Within r²SCAN, interstitial B at the Σ3 (111)[1-10] symmetric tilt grain boundary in CsCl-type NiAl (one solute atom per 0.57 nm²) (remark: not checked against measurements) is found to have a segregation energy from an interstitial site in bulk NiAl (negative if bound) (most stable site) of -1.51 eV.